First-principles data

Crystal	Space group	Functional	Harmonic mean of the directional hole effective masses [m0]
Pb2HgSeTe2	P3m1	rSCAN	0.216